First-principles data

barium lead strontium oxide Ba2PbSrO4 in P4/mmm
functional: SevenNet-l3i5 (machine-learned potential)
remark: doubtful: the cell and its end members may not have kept one structure
energy of mixing from Ba3SrO4 and Pb3SrO4 in the Pm-3m structure: 4.192 meV/atom